[PbCl<sub>2</sub>(OH)]⁻ anion in water, trigonal pyramidal, spin multiplicity 1 by B3LYP-D4/C-PCM with no outer waters -> shortest bond length from Pb to Cl 2.717 Å, longest bond length from Pb to Cl 2.731 Å, bond length from Pb to hydroxide 2.250 Å